First-principles data

Mo on Si's site near the interface of amorphous SiO2 on monolayer MoS2, 6.9 Å into the amorphous SiO2 from interface 2, at a site bonded to 4 O by TASK (remark: one site in one model; includes a wider rearrangement of the stack; the same calculation in HSE06 missed its lab check) → effective U for charge state 0 3.02 eV
Ga-on-As substitution close to the Al2O3/In0.5Ga0.5As(110) heterointerface, In0.5Ga0.5As side of interface 1 (upper (110) face, against Al2O3), 3.1 Å deep, coordinated by 2 Ga + 2 In by HSE06 hybrid DFT (remark: one site in one model; this method missed its lab check) → effective U for charge state +1 -0.16 eV, effective U for charge state 0 0.99 eV, effective U for charge state -1 -0.15 eV
silicon vacancy near the interface between SiO2 and Si(001) in model 3, 4.9 Å into the Si from interface 1, at a site bonded to 4 Si by r2SCAN meta-GGA (remark: one site in one model; a nearby site is lower; a lower state of another sort isn't counted; a broken-symmetry spin state; the same calculation in HSE06 missed its lab check) → effective U for charge state +1 0.28 eV, effective U for charge state 0 0.69 eV, effective U for charge state -1 -0.33 eV
O_i point defect near the interface of a-Al2O3 on a-In3GaZn2O8, 2.9 Å deep in amorphous Al2O3 measured from interface 2, +2 state with 2 Al and 1 In neighbours, -2 state with 2 Al and 1 Zn neighbours by HSE06 hybrid DFT (remark: one site in one model; includes a wider rearrangement of the stack; the defect moves or rebonds away from this site; not converged with the cell's size; its depth differs with its charge; this method missed its lab check) → effective U for charge state -1 -1.18 eV
N_O point defect close to the interface of amorphous Al2O3 on amorphous InGa3Zn2O8, at a depth of 1.1 Å in amorphous InGa3Zn2O8 from interface 1, with 2 Ga and 1 In nearest neighbors by HSE06 hybrid DFT (remark: one site in one model; includes a wider rearrangement of the stack; not converged with the cell's size; an unsure charge correction; its depth differs with its charge; this method missed its lab check) → effective U for charge state +4 0.43 eV, effective U for charge state +3 0.21 eV
interstitial O near the interface of amorphous SiO2 on amorphous InGaZnO4 (model 2), 5.2 Å into the amorphous InGaZnO4 from interface 2, bonded to 1 O at charge +2, bonded to 1 Si + 2 Zn at charge -2 by HSE06 hybrid DFT (remark: one site in one model; the defect moves or rebonds away from this site; its depth differs with its charge; this method missed its lab check) → effective U for charge state +1 0.50 eV, effective U for charge state 0 0.61 eV, effective U for charge state -1 -0.34 eV
In on As's site near the interface of HfO2 on In-terminated InAs(001), 8.2 Å into the InAs from interface 1, the upper cation-terminated (001) face of InAs against HfO2, at a site bonded to 4 In by r2SCAN meta-GGA (remark: one site in one model; includes a wider rearrangement of the stack; not converged with the cell's size; the same calculation in HSE06 missed its lab check) → effective U for charge state +2 0.24 eV
Al-for-Si substitution in the near-interface region of SiO2 on polar-oriented 4H-SiC, 1.3 Å into the amorphous SiO2 from interface 2, the C face, (000-1), of 4H-SiC against SiO2, at a site bonded to 1 C + 3 O by r2SCAN meta-GGA (remark: one site in one model; the same calculation in HSE06 missed its lab check) → effective U for charge state 0 0.54 eV
near-interface O interstitial in the o-Hf0.5Zr0.5O2(100)/a-SiO2 stack, 0.2 Å into the orthorhombic Hf0.5Zr0.5O2 from interface 1, bonded to 1 Hf + 2 Zr at charge +1, bonded to 1 Hf + 2 Zr at charge -2 by TASK (remark: one site in one model; the defect moves or rebonds away from this site; the same calculation in HSE06 missed its lab check) → effective U for charge state 0 0.44 eV, effective U for charge state -1 -1.41 eV
N_O near the SiO2/GaN polar-face interfaces, 1.3 Å deep in a-SiO2 on Ga-face GaN (0001), interface 1, 1 Ga + 1 Si neighbours by TASK (remark: one site in one model; includes a wider rearrangement of the stack; not converged with the cell's size; the same calculation in HSE06 missed its lab check) → effective U for charge state +2 -1.33 eV
gallium vacancy near the heterointerface of pseudomorphic Al0.5Ga0.5N grown on GaN(0001), interface 2: N-polar GaN(000-1) against Al0.5Ga0.5N, site 1.6 Å into GaN with 4 N neighbours by TASK (remark: one site in one model; the defect moves or rebonds away from this site; not converged with the cell's size; the same calculation in HSE06 missed its lab check) → effective U for charge state +3 1.01 eV
a P vacancy near the interface of Al2O3 on In-terminated InP(001), 2.0 Å into the InP from interface 1, the upper cation-terminated (001) face of InP against Al2O3, at a site bonded to 4 In by r2SCAN meta-GGA (remark: one site in one model; includes a wider rearrangement of the stack; not converged with the cell's size; a charge may be bound only by the small cell; the same calculation in HSE06 missed its lab check) → effective U for charge state 0 0.11 eV, effective U for charge state -1 0.55 eV
interstitial H near the interface of amorphous Al2O3 on amorphous SiO2, 4.7 Å into the amorphous SiO2 from interface 1, bonded to 1 O at charge +1, bonded to 1 Si at charge -1 by r2SCAN meta-GGA (remark: one site in one model; includes a wider rearrangement of the stack; the H stays a proton, with its electrons on the stack's own atoms; not converged with the cell's size; the same calculation in HSE06 missed its lab check) → effective U for charge state 0 -1.06 eV
interstitial O atom near the interface of a HfSiO4 layer on Si(001), interface 2 (lower (001) face of Si, against HfSiO4), 0.5 Å into the Si, coordinated by 3 Si in charge state +2 and by 2 Si in charge state -2 by r2SCAN meta-GGA (remark: one site in one model; its rebonding leaves an atom further out short of a bond; the same calculation in HSE06 missed its lab check) → effective U for charge state -1 -2.59 eV
interstitial O near the interface of amorphous HfO2 on amorphous InGa3Zn2O8, 3.1 Å into the amorphous HfO2 from interface 1, bonded to 1 Hf + 2 O at charge +2, bonded to 4 Hf at charge -2 by HSE06 hybrid DFT (remark: one site in one model; includes a wider rearrangement of the stack; the defect moves or rebonds away from this site; not converged with the cell's size; its depth differs with its charge; this method missed its lab check) → effective U for charge state 0 0.53 eV, effective U for charge state -1 -0.37 eV
Si_i point defect near the SiO2-on-Si3N4 interface, 1.8 Å into the amorphous SiO2 from interface 1, bonded to 1 N + 2 O + 1 Si at charge +2, bonded to 2 O + 2 Si at charge 0 by TASK (remark: one site in one model; includes a wider rearrangement of the stack; the defect moves or rebonds away from this site; not converged with the cell's size; the same calculation in HSE06 missed its lab check) → effective U for charge state +1 -1.26 eV
interstitial O near the interface of monoclinic HfO2(001) on amorphous SiO2, 0.1 Å into the monoclinic HfO2 from interface 1, bonded to 1 O at charge +2, bonded to 2 Si at charge -2 by r2SCAN meta-GGA (remark: one site in one model; includes a wider rearrangement of the stack; the defect moves or rebonds away from this site; not converged with the cell's size; its depth differs with its charge; the same calculation in HSE06 missed its lab check) → effective U for charge state +1 -1.46 eV, effective U for charge state 0 0.72 eV, effective U for charge state -1 0.19 eV
interstitial H near the pseudomorphic Al0.25Ga0.75As/GaAs(001) interface, 7.0 Å from interface 2 on the GaAs side, q = +1: bonded to 1 As and 1 Ga, q = -1: bonded to 1 Ga by HSE06 hybrid DFT (remark: one site in one model; its depth differs with its charge; this method missed its lab check) → effective U for charge state 0 -0.87 eV
interstitial H atom near the interface of a Si2N2O layer on Si(001), bonded to 1 N (charge +1) or 1 Si (charge -1), 2.7 Å into Si from interface 1 by TASK (remark: one site in one model; its depth differs with its charge; the same calculation in HSE06 missed its lab check) → effective U for charge state 0 -0.50 eV
interstitial Fe atom near the interface of a Si4O5N2 layer on Si(001), 0.2 Å into the Si from interface 2, bonded to 1 N + 4 Si at charge +2, bonded to 1 N + 5 Si at charge -1 by TASK (remark: one site in one model; includes a wider rearrangement of the stack; not converged with the cell's size) → effective U for charge state +1 1.90 eV, effective U for charge state 0 0.56 eV
C_i point defect near the interface of a-HfO2 on a-InGaZn4O7, 4.3 Å into the amorphous HfO2 from interface 1, bonded to 3 O at charge +4, bonded to 1 Hf + 2 O at charge +2 by HISS (remark: one site in one model; includes a wider rearrangement of the stack; not converged with the cell's size; the same calculation in HSE06 missed its lab check) → effective U for charge state +3 -1.77 eV
an O vacancy near the interface of ZrO2/SiO2 on Si(001), 1.7 Å into the amorphous SiO2 from interface 3, the second interface of SiO2 with ZrO2, at a site bonded to 2 Si by HSE06 hybrid DFT (remark: one site in one model; includes a wider rearrangement of the stack; not converged with the cell's size; this method missed its lab check) → effective U for charge state +1 -2.09 eV
hydrogen interstitial (H_i) in the vicinity of the monolayer WSe2/a-Al2O3 interface, site 0.4 Å deep in the WSe2 monolayer from interface 2, bound to 1 O (charge +1) or to 2 Al (charge -1) by r2SCAN+rVV10 (remark: one site in one model; its depth differs with its charge; the same calculation in HSE06 missed its lab check) → effective U for charge state 0 -2.38 eV
O vacancy near the interface of monoclinic-phase ZrO2(001) on an amorphous SiO2 layer, layer: amorphous SiO2, distance from interface 2: 4.6 Å, bonded atoms: 2 Si by HSE06 hybrid DFT (remark: one site in one model; not converged with the cell's size; this method missed its lab check) → effective U for charge state +1 -1.73 eV
O interstitial near where Al2O3 meets the (0001) face of GaN, 2.2 Å into the GaN from interface 1, the Ga face, (0001), of GaN against Al2O3, bonded to 4 Ga at charge +2, bonded to 3 Ga at charge -2 by TASK (remark: one site in one model; not converged with the cell's size; the same calculation in HSE06 missed its lab check) → effective U for charge state -1 -1.29 eV
H interstitial near where Al2O3 meets the (0001) face of Al0.25Ga0.75N, N-face (000-1) Al0.25Ga0.75N against a-Al2O3, interface 2, 2.1 Å into the amorphous side, neighbours 1 O (charge +1) or 2 Al (charge -1) by HISS (remark: one site in one model; its depth differs with its charge; the same calculation in HSE06 missed its lab check) → effective U for charge state 0 -3.10 eV
Si vacancy near the interface of pseudomorphic Si0.5Ge0.5 on Si(001), 2.1 Å deep in Si0.5Ge0.5 from interface 1, site coordinated by 1 Ge and 3 Si by TASK (remark: one site in one model; the same calculation in HSE06 missed its lab check) → effective U for charge state -1 0.37 eV
interstitial O atom close to the interface of a-Al2O3 with bixbyite-type In2O3(001), 2.7 Å inside amorphous Al2O3 from interface 2, 1×Al + 1×In + 1×O bonding in charge state +2, 2×Al + 2×In in charge state -2 by TASK (remark: one site in one model; the defect moves or rebonds away from this site; not converged with the cell's size; its depth differs with its charge; the same calculation in HSE06 missed its lab check) → effective U for charge state 0 1.16 eV
interstitial H near the interface of pseudomorphic In0.5Ga0.5P on GaAs(001), 7.1 Å into the GaAs from interface 1, bonded to 1 As + 1 Ga at charge +1, bonded to 1 Ga at charge -1 by HSE06 hybrid DFT (remark: one site in one model; this method missed its lab check) → effective U for charge state 0 -0.86 eV
amorphous indium gallium oxide (In:Ga = 3:1 in atomic ratio) with interstitial oxygen, site hosting a peroxide anion at net defect charge 0, cation–O distances 2.07 Å (Ga), 2.25 and 2.61 Å (both In) for one atom, 2.05 and 2.19 Å (both In) for the other by DD-PBE0 (remark: a learned potential made the glass; not checked against measurements, and a related check on crystals missed; a single hole may be bound too weakly; one site in one model; includes a lasting rearrangement of the glass; a lower form of another sort isn't counted) → effective electron–electron correlation energy U -0.46 eV
Ga-on-As substitution close to the HfO2/GaAs(110) heterointerface, site 7.3 Å inside GaAs from interface 1, where the upper (110) face of GaAs meets HfO2, with 4 Ga nearest neighbours by TASK (remark: one site in one model; the same calculation in HSE06 missed its lab check) → effective U for charge state +1 0.58 eV, effective U for charge state 0 0.35 eV, effective U for charge state -1 0.38 eV
interstitial H near the interface of Al2O3 on 4H-SiC(0001), 0.4 Å into the amorphous Al2O3 from interface 2, the C face, (000-1), of 4H-SiC against Al2O3, bonded to 1 C at charge +1, bonded to 1 C at charge -1 by r2SCAN meta-GGA (remark: one site in one model; includes a wider rearrangement of the stack; the H stays a proton, with its electrons on the stack's own atoms; the same calculation in HSE06 missed its lab check) → effective U for charge state 0 -3.57 eV